Calculated properties

unimolecular rate theory on r2SCAN-D4//PBE0-D3(BJ) run on gaseous Co(EtCp)2, 10 Pa in 100 Pa of N2 (remark: the same calculation in ωB97M-V missed its lab check on main-group rates; a ground state's spin is unsure) finished: log10 of an upper bound on the total one-step unimolecular decomposition rate in s⁻¹ (100 °C) = -12.7, log10 of an upper bound on the total one-step unimolecular decomposition rate in s⁻¹ (200 °C) = -6.2, log10 of an upper bound on the total one-step unimolecular decomposition rate in s⁻¹ (300 °C) = -2.0, log10 of an upper bound on the total one-step unimolecular decomposition rate in s⁻¹ (400 °C) = 0.9, temperature at which an upper bound on the total one-step unimolecular decomposition rate reaches 0.01 s⁻¹ = 300 °C
unimolecular rate theory on CCSD(T)//PBE0-D3(BJ) run on gaseous CH3NCCH2, 10 Pa in N2 carrier gas at 100 Pa (remark: the same calculation in ωB97M-V missed its lab check on main-group rates; faster routes may be missing) finished: log10 of an upper bound on the total one-step unimolecular decomposition rate in s⁻¹ (100 °C) = -12.9, log10 of an upper bound on the total one-step unimolecular decomposition rate in s⁻¹ (200 °C) = -7.1, log10 of an upper bound on the total one-step unimolecular decomposition rate in s⁻¹ (300 °C) = -3.4, log10 of an upper bound on the total one-step unimolecular decomposition rate in s⁻¹ (400 °C) = -0.9, temperature at which an upper bound on the total one-step unimolecular decomposition rate reaches 0.01 s⁻¹ = 350 °C
unimolecular rate theory on PBE0-D3(BJ) run on gaseous CF2CCHCCF, 10 Pa in 100 Pa of N2 (remark: the same calculation in ωB97M-V missed its lab check on main-group rates; faster routes may be missing) finished: log10 of an upper bound on the total one-step unimolecular decomposition rate in s⁻¹ (100 °C) = -28.3, log10 of an upper bound on the total one-step unimolecular decomposition rate in s⁻¹ (200 °C) = -18.7, log10 of an upper bound on the total one-step unimolecular decomposition rate in s⁻¹ (300 °C) = -12.4, log10 of an upper bound on the total one-step unimolecular decomposition rate in s⁻¹ (400 °C) = -8.0, temperature at which an upper bound on the total one-step unimolecular decomposition rate reaches 0.01 s⁻¹ = 610 °C
unimolecular rate theory on ωB97M-V//PBE0-D3(BJ) run on gaseous Al(Me-amd)(CH3)2, 10 Pa in 100 Pa of N2, Me-amd: N,N'-dimethylacetamidinate (remark: this method missed its lab check on main-group rates) finished: log10 of an upper bound on the total one-step unimolecular decomposition rate in s⁻¹ (100 °C) = -22.1, log10 of an upper bound on the total one-step unimolecular decomposition rate in s⁻¹ (200 °C) = -14.4, log10 of an upper bound on the total one-step unimolecular decomposition rate in s⁻¹ (300 °C) = -9.0, log10 of an upper bound on the total one-step unimolecular decomposition rate in s⁻¹ (400 °C) = -4.8, temperature at which an upper bound on the total one-step unimolecular decomposition rate reaches 0.01 s⁻¹ = 490 °C
unimolecular rate theory on PBE0-D3(BJ) run on gaseous CH3, 10 Pa in N2 carrier gas at 100 Pa (remark: the same calculation in ωB97M-V missed its lab check on main-group rates) finished: log10 of an upper bound on the total one-step unimolecular decomposition rate in s⁻¹ (100 °C) = -51.6, log10 of an upper bound on the total one-step unimolecular decomposition rate in s⁻¹ (200 °C) = -38.4, log10 of an upper bound on the total one-step unimolecular decomposition rate in s⁻¹ (300 °C) = -29.8, log10 of an upper bound on the total one-step unimolecular decomposition rate in s⁻¹ (400 °C) = -23.7
unimolecular rate theory on CCSD(T)//PBE0-D3(BJ) run on gaseous MoCl5, 10 Pa in N2 carrier gas at 100 Pa (remark: the same calculation in ωB97M-V missed its lab check on main-group rates) finished: log10 of an upper bound on the total one-step unimolecular decomposition rate in s⁻¹ (100 °C) = -7.7, log10 of an upper bound on the total one-step unimolecular decomposition rate in s⁻¹ (200 °C) = -3.0, log10 of an upper bound on the total one-step unimolecular decomposition rate in s⁻¹ (300 °C) = -0.3, log10 of an upper bound on the total one-step unimolecular decomposition rate in s⁻¹ (400 °C) = 1.5, temperature at which an upper bound on the total one-step unimolecular decomposition rate reaches 0.01 s⁻¹ = 230 °C
unimolecular rate theory on CCSD(T)//PBE0-D3(BJ) run on gaseous N2, 10 Pa in N2 carrier gas at 100 Pa (remark: the same calculation in ωB97M-V missed its lab check on main-group rates) finished: log10 of an upper bound on the total one-step unimolecular decomposition rate in s⁻¹ (100 °C) = -121.6, log10 of an upper bound on the total one-step unimolecular decomposition rate in s⁻¹ (200 °C) = -94.5, log10 of an upper bound on the total one-step unimolecular decomposition rate in s⁻¹ (300 °C) = -76.9, log10 of an upper bound on the total one-step unimolecular decomposition rate in s⁻¹ (400 °C) = -64.5
unimolecular rate theory on PBE0-D3(BJ) run on gaseous CH3CH(OH)CH2NCH2, 10 Pa in N2 carrier gas at 100 Pa (remark: the same calculation in ωB97M-V missed its lab check on main-group rates; faster routes may be missing) finished: log10 of an upper bound on the total one-step unimolecular decomposition rate in s⁻¹ (100 °C) = -21.0, log10 of an upper bound on the total one-step unimolecular decomposition rate in s⁻¹ (200 °C) = -12.4, log10 of an upper bound on the total one-step unimolecular decomposition rate in s⁻¹ (300 °C) = -6.7, log10 of an upper bound on the total one-step unimolecular decomposition rate in s⁻¹ (400 °C) = -2.7, temperature at which an upper bound on the total one-step unimolecular decomposition rate reaches 0.01 s⁻¹ = 420 °C